Simulation summary

CoIr₉Ru₂ in P4/mmm, #123, (100)-plane biaxial strain: +1%, cell clamped out of plane | DFT-r2SCAN (remark: doubtful) | highest spin moment of any atom: 1.981 Bohr magnetons